Calculated properties

[DFT (r2SCAN)] Nb (space group Im-3m), γ-line for a rigid shift of 1/2[1-11] on the (110) plane, 3% compressive strain normal to the plane, including the work done against the constant normal stress (remark: not checked against measurements): unstable stacking fault energy (relaxed only along the normal) = 772 mJ/m², fraction of the slip at the energy's maximum (relaxed only along the normal) = 0.5, greatest restoring stress (relaxed only along the normal) = 9.11 GPa
[HSE06 on r2SCAN geometries] AlSb (space group F-43m), γ-line for a rigid shift of 1/2[1-10] on the (111) plane, shuffle plane, 3% tension along the slip-plane normal, work done against that constant stress included (remark: not checked against measurements): unstable stacking fault energy (also relaxed sideways) = 974 mJ/m²
[DFT (r2SCAN)] GaSb (space group F-43m), γ-line for a rigid shift of 1/2[1-10] on the (111) plane, slip between the closely spaced atomic planes (glide set) (remark: not checked against measurements): unstable stacking fault energy (relaxed only along the normal) = 2714 mJ/m², fraction of the slip at the energy's maximum (relaxed only along the normal) = 0.48, greatest restoring stress (relaxed only along the normal) = 25.63 GPa
[LDA on r2SCAN geometries] ZnS (space group F-43m), slip by 1/2[1-10] on (111), in the shuffle set, under 3% compressive strain along the plane's normal, counting the work against that constant stress (remark: not checked against measurements): unstable stacking fault energy (relaxed only along the normal) = 986 mJ/m²
[HSE06 on r2SCAN geometries] AsB (space group F-43m), γ-line for a rigid shift of 1/2[110] on the (001) plane, interlayer distance across the slip plane: 1.20 Å (remark: not checked against measurements): unstable stacking fault energy (relaxed only along the normal) = 5322 mJ/m²
[HSE06 on r2SCAN geometries] Ge (space group Fd-3m), γ-line for a rigid shift of 1/2[1-10] on the (111) plane, shuffle plane, 3% tension along the slip-plane normal, work done against that constant stress included (remark: not checked against measurements; the cell has little or no gap): unstable stacking fault energy (also relaxed sideways) = 1480 mJ/m²
[HSE06 on r2SCAN geometries] Si (space group Fd-3m), γ-line for a rigid shift of 1/2[1-10] on the (111) plane, slip between the closely spaced atomic planes (glide set) (remark: not checked against measurements; the cell has little or no gap): unstable stacking fault energy (also relaxed sideways) = 1992 mJ/m²
[PBEsol on r2SCAN geometries] Pd (space group Fm-3m), γ-line for a rigid shift of 1/6[11-2] on the (111) plane, 3% compressive strain normal to the plane, including the work done against the constant normal stress (remark: not checked against measurements): unstable stacking fault energy (relaxed only along the normal) = 332 mJ/m², fault energy after the whole slip (relaxed only along the normal) = 205 mJ/m²
[PBEsol on r2SCAN geometries] NbSi2 (space group P6222), γ-line for a rigid shift of 1/3[2-1-10] on the (01-10) plane, interlayer distance across the slip plane: 0.66 Å (remark: not checked against measurements): unstable stacking fault energy (relaxed only along the normal) = 2914 mJ/m²
[DFT (r2SCAN)] CdTe (space group F-43m), slip by 1/2[1-10] on (111), in the shuffle set (remark: not checked against measurements): unstable stacking fault energy (relaxed only along the normal) = 485 mJ/m², fraction of the slip at the energy's maximum (relaxed only along the normal) = 0.5, greatest restoring stress (relaxed only along the normal) = 3.57 GPa
[DFT (r2SCAN)] AlN (space group P63mc), γ-line for a rigid shift of 1/3[1-100] on the (0001) plane, glide set, electron-doped to 10×10²⁰ e⁻/cm³ (remark: not checked against measurements): unstable stacking fault energy (relaxed only along the normal) = 2272 mJ/m², fraction of the slip at the energy's maximum (relaxed only along the normal) = 0.5, greatest restoring stress (relaxed only along the normal) = 40.67 GPa, fault energy after the whole slip (relaxed only along the normal) = -19.6 mJ/m²
[LDA on r2SCAN geometries] AsGa (space group F-43m), γ-line for a rigid shift of 1/2[1-10] on the (110) plane (remark: not checked against measurements): unstable stacking fault energy (relaxed only along the normal) = 1497 mJ/m²
[PBEsol on r2SCAN geometries] Zr (space group P63/mmc), slip by 1/3[1-100] on (0001) (remark: not checked against measurements): unstable stacking fault energy (relaxed only along the normal) = 254 mJ/m², fault energy after the whole slip (relaxed only along the normal) = 206 mJ/m²
[HSE06 on r2SCAN geometries] Al2O3 (space group R-3c), slip by 1/3[11-20] on (0001), between atomic planes 0.48 Å apart (remark: not checked against measurements): unstable stacking fault energy (relaxed only along the normal) = 3853 mJ/m²
[RPBE on r2SCAN geometries] AlCo (space group Pm-3m), γ-line for a rigid shift of 1/2[1-11] on the (110) plane (remark: not checked against measurements): unstable stacking fault energy (relaxed only along the normal) = 1276 mJ/m², fault energy after the whole slip (relaxed only along the normal) = 1204 mJ/m²
[LDA on r2SCAN geometries] OZn (space group P63mc), γ-line for a rigid shift of 1/3[-12-10] on the (10-10) plane, slip plane between atomic planes 1.87 Å apart, n = 2×10²⁰ cm⁻³ (remark: not checked against measurements): unstable stacking fault energy (relaxed only along the normal) = 1154 mJ/m²